Computed values

| formula | system | method | remark | isotropic Al-27 hyperfine coupling constant of the atom with the largest spin density, charge state +1 [MHz] |
|---|---|---|---|---|
| near-interfacial V_O defect containing 2 added H atoms, a-HfO$_{2}$ on a-Al$_{2}$O$_{3}$ | 0.1 Å into the a-Al$_{2}$O$_{3}$ from interface 1 | HSE06 hybrid DFT | one site in one model; this method missed its lab check | 786.2 |